1. aluminum tetraoxycarbide (Al4CO4) [Cmc21, #36], -2% uniaxial strain along [010]: DFT (r2SCAN) strain energy E_s 2.053 meV per atom, uniaxial stress σ (positive in tension) -2.635 GPa
2. NH4At [Imm2], +1% biaxial strain in the (001) plane: DFT-PBEsol strain energy E_s 0.208 meV per atom, mean in-plane normal stress in the tension-positive convention 0.205 GPa